When orthorhombic Zn₂AlNS₂ (Cmc2₁, #36) is calculated with DFT-HSE06, the E_f is -0.96 eV/atom.